With r²SCAN+SOC, we obtain for Pb on the Mg site (site 1 of 2) in LaMg2 (space group No. 194) (1 out of 24) a density of states within about 0.4 eV of the Fermi level of 0.958 states/eV per atom.
With PBEsol, we obtain for a neutral Nb vacancy defect in AlCuNb (space group No. 107) (cell size N_atoms = 27) a density of states within about 0.4 eV of the Fermi level of 0.456 states/eV per atom.
Calculations on Sb on the Ge site in AgMg2GeTe4 (space group No. 121) (1 out of 5) with PBEsol yield a density of states within about 0.4 eV of the Fermi level of 0.263 states/eV per atom.
With HSE06, we obtain for BaPt2Cu3 (space group P6/mmm) a density of states within about 0.4 eV of the Fermi level of 0.253 states/eV per atom, a shear modulus (Hill average) of 41.41 GPa, a Young's modulus (Hill average) of 109.0 GPa, an elastic constant C11 of 131.5 GPa, an elastic constant C12 of 69.53 GPa and an elastic constant C13 of 76.42 GPa.
With PBEsol, we obtain for Hf on the Sc site (12-fold site) in ZnSc6Sb2 (space group No. 189) (Hf doping level: 16.7%) a density of states within about 0.4 eV of the Fermi level of 1.251 states/eV per atom.
With PBEsol, we obtain for NiPtBi2O8 (space group P2/m) a density of states within about 0.4 eV of the Fermi level of 0.371 states/eV per atom, a spin polarisation near the Fermi level of -9.77 % and a largest spin moment on one atom of 0.790 μB.
With r²SCAN, we obtain for a neutral native Ni interstitial in Ni4MoTiSi9 (space group No. 8) (cell size N_atoms = 45) a density of states within about 0.4 eV of the Fermi level of 0.339 states/eV per atom.
Calculations on Cu4PtNb (space group No. 216) with rSCAN (remark: doubtful: the average over energy may be far from the value at the Fermi level itself, and can even change the other way) yield a density of states within about 0.4 eV of the Fermi level of 0.466 states/eV per atom.
Calculations on Ga substituting for Si (next to 1 Hf, 3 Ni, 1 Si and 4 Zr) in Hf2ZrNi2Si3 (space group C2/m) (8.33% Ga) with r²SCAN yield a density of states within about 0.4 eV of the Fermi level of 0.519 states/eV per atom.
Calculations on TaNb12Sb3 (space group Pmmm) with WC yield a density of states within about 0.4 eV of the Fermi level of 0.780 states/eV per atom.
Calculations on Zr on the Hf site in Ti4HfN5 (space group No. 139) (1 out of 5) with HSE06 yield a density of states within about 0.4 eV of the Fermi level of 0.334 states/eV per atom.
With r²SCAN, we obtain for Nb on the Ti site in Ti2Ta3C5 (space group No. 166) (Nb doping level: 25%) a density of states within about 0.4 eV of the Fermi level of 0.289 states/eV per atom.
With HSE06, we obtain for SrCa3Zn8 (space group P3m1) a density of states within about 0.4 eV of the Fermi level of 0.379 states/eV per atom.
With EV93, we obtain for Cu8Pt3 (space group No. 12) a density of states within about 0.4 eV of the Fermi level of 0.368 states/eV per atom.
Calculations on a neutral Rh vacancy defect in CoRh2IrO8 (space group No. 65) (cell size N_atoms = 24) with PBEsol yield a density of states within about 0.4 eV of the Fermi level of 0.581 states/eV per atom, a spin polarisation near the Fermi level of -0.18 % and a largest spin moment on one atom of 0.581 μB.
Calculations on neutral Te on the Ga site in GaIn2Te2Se (space group No. 107) (cell size N_atoms = 30) with HSEsol yield a density of states within about 0.4 eV of the Fermi level of 0.351 states/eV per atom.
Calculations on Te on the S site (4-fold site) in Co8RuS8 (space group No. 139) (1 out of 16) with PBEsol yield a density of states within about 0.4 eV of the Fermi level of 0.543 states/eV per atom.
With r²SCAN+rVV10, we obtain for NbMo4 (space group I4/m) a density of states within about 0.4 eV of the Fermi level of 0.505 states/eV per atom.
With PBEsol, we obtain for neutral Sc on the Al site in Al4Fe2Sc (space group No. 139) (cell size N_atoms = 28) a density of states within about 0.4 eV of the Fermi level of 0.621 states/eV per atom, a spin polarisation near the Fermi level of -4.82 %, a net spin moment of the cell of 11.22 μB and a largest spin moment on one atom of 1.575 μB.
With r²SCAN, we obtain for BiSn2In9 (space group No. 123) a density of states within about 0.4 eV of the Fermi level of 0.486 states/eV per atom.
With HSE06, we obtain for RbHg (space group P-1) a density of states within about 0.4 eV of the Fermi level of 0.482 states/eV per atom.
With HSE06, we obtain for Ga3Cu2Ca (space group No. 191) a density of states within about 0.4 eV of the Fermi level of 0.207 states/eV per atom.
With r²SCAN+SOC, we obtain for Pb substituting for Al (site 3 of 3) in RuNi4Al5 (space group P4/mmm) (1 in 20) a density of states within about 0.4 eV of the Fermi level of 0.434 states/eV per atom.
Calculations on Al6NbTi5 (space group No. 71) with r²SCAN+D3(BJ) yield a density of states within about 0.4 eV of the Fermi level of 0.710 states/eV per atom.